Simulation summary

crystal, space group, method, remark, energy of formation [eV/atom], experiment
Ba1 Hf3 O9 Sr2, Cmmm, PBE, -, -3.38, -
Ru2TiAl3, Pmmm, rev-vdW-DF2, doubtful: it includes the strain energy of another functional's geometry, -0.51, -
Al1 Cu2 Ni1, P2/m, PBEsol, -, -0.25, -
As1 Ga3 P2, Cc, PBE, doubtful: it includes the strain energy of another functional's geometry, -0.39, -
Li2 Nb1 O6 Sb1, R3, PBE, -, -2.14, -
C5 Hf1 W1 Zr3, R3m, PET-OMAD-S (machine-learned potential), -, -0.77, -
N2 Ti1 Zr1, C2, PET-OMat-S (machine-learned potential), -, -1.75, -
Mo3 Re1 S4 Se4, P-6m2, PBE+D3(BJ), -, -0.69, -
Cs3BrI2, P4/mmm, PBEsol, -, -1.78, -
O1 Pd1, P63mc, MACE-MPA-0 (machine-learned potential), -, -0.13, "O1 Pd1 (P42/mmc): formation enthalpy -121.01 kJ/mol (298 K, impedance dispersion analysis)"
Ba1 Nb1 Pt4, F-43m, PBEsol, -, -0.11, -
La1 Na1 O6 Sn2, P4/mmm, PBE, -, -2.07, -